* monolayer PdS2 on Pt(110): r2SCAN+rVV10 with HSE06 band edges (remark: the sheet didn't stay whole; this method failed a lab check: a barrier's change between two contacts, against spectra) n-type Schottky barrier 0.858 eV, p-type Schottky barrier 1.38 eV
* P63/mmc AuSn(10-11) on P63/mmc Na3P(0001), fit 3: r2SCAN+rVV10 with HSE06 band edges (remark: this method failed a lab check: a barrier's change between two metals on one substrate) n-type Schottky barrier 0.407 eV, p-type Schottky barrier 0.750 eV